With r2SCAN meta-GGA, we obtain for Mn2FePd5As in I-4m2 a density of 9.34 g/cm³, an energy above competing phases of 93 meV/atom, a cohesive energy of 4.16 eV/atom and a states at Fermi level of 0.47 per eV per atom.